First-principles data

Crystal; Space group; System; Theory; Result; experimental value
boron carbide; Cm, monoclinic; -; r²SCAN; formation energy -0.1 eV/atom; B4C (R-3m): formation enthalpy -71.1 kJ/mol (298.15 K)
HfTa5Mo6; Immm; (100) surface; r²SCAN+rVV10; surface energy 3.0 J/m2; -
CrIr5Mo2; Amm2, orthorhombic; -; r²SCAN; "largest atomic moment 2.17 μB; magnetisation 0.00 T; size of the spin polarisation at Fermi level 0.00 %; lead of parallel spins over the best other order -85 meV per magnetic atom"; -
CuGa5Sc; P4/mmm, tetragonal; -; r²SCAN; "plasma energy in r2SCAN 6.36 eV; resistivity at 300 K of a square wire 8 nm wide in r2SCAN 29.1 μΩ cm; phonon-limited resistivity at 77 K by Ziman's formula 3.25 μΩ cm; Drude lifetime of the electrons at 300 K in r2SCAN 6.8 fs; rise of the phonon-limited resistivity with temperature at 300 K in r2SCAN 0.353 % per K; ratio of the highest to the lowest resistivity by direction in r2SCAN 1.55"; -
Al4C4Si; Pnma, orthorhombic; -; r²SCAN; formation energy -0.2 eV/atom; -
C2HfZr3; R-3m, rhombohedral; (0001)-oriented surface; r²SCAN; surface energy 2.3 J/m2; -
AgBaHoSe3; Cmcm, orthorhombic; -; r²SCAN+rVV10; volume 26 Å³/atom; -
F6O4PbZr3; Fm-3m, cubic; -; r²SCAN with independent particles and HSE06's gap, at 589 nm; "birefringence at 589 nm, if that lies below the direct gap 0.000; refractive index at 589 nm, if that lies below the direct gap 1.99"; -
carbon; Fd-3m, cubic; -; r²SCAN+rVV10; net magnetic moment 0.0 μB/atom; -
Lu2NS; P6_3/mmc, hexagonal; -; Ziman's formula (on r²SCAN's electron-phonon coupling, with PBEsol's spin-orbit correction); rise of the phonon-limited resistivity with temperature at 300 K in r2SCAN, with any correction for spin-orbit coupling 0.400 % per K; -
A15 IrMo3; -; (310)-oriented surface; r²SCAN; work function 4.4 eV; -
SrPd; Cmcm; -; r²SCAN; "root-mean-square Fermi velocity 4.03 10⁵ m/s; plasma frequency along a 1.84 eV; plasma frequency along b 1.88 eV; plasma frequency along c 2.15 eV"; -
CsTe3YZn; Cmcm, orthorhombic; -; Boltzmann equation in r²SCAN+rVV10; "share of the lattice thermal conductivity that is tunnelling between modes at 300 K by the Boltzmann equation in r2SCAN 7.65 %; ratio of the best direction's lattice thermal conductivity to the worst's at 300 K by the Boltzmann equation in r2SCAN 3.54; lattice thermal conductivity in its worst direction at 300 K by the Boltzmann equation in r2SCAN 0.55 W/(m K); mean width of the phonons, as a share of their frequency, at 300 K by the Boltzmann equation in r2SCAN 2.23 %; mean lattice thermal conductivity at 300 K by the Boltzmann equation in r2SCAN 1.24 W/(m K)"; -
F6LaNaSr; P3, trigonal; (10-11)-oriented surface; r²SCAN; surface energy 0.7 J/m2; -
CuTe3Y4; Cmmm, orthorhombic; -; HSE; computed band gap 0.0 eV; -
GeIn2Se; I-42d, tetragonal; -; r²SCAN+rVV10; "density 5.42 g/cm³; energy above competing phases 13 meV/atom; cohesive energy 3.32 eV/atom"; -